Q: What does PBEsol+D3 give for orthorhombic MgZnHg2STe3 [Amm2]?
A: The excess enthalpy over a mechanical mixture of Amm2 MgZn3STe3 and Amm2 MgHg3STe3 is 13.04 meV per atom.

Task: estimate the r2SCAN result for Hf4Zr3C7 [R-3m].
Answer: lattice constant a 3.303 Å and c-axis lattice parameter 56.64 Å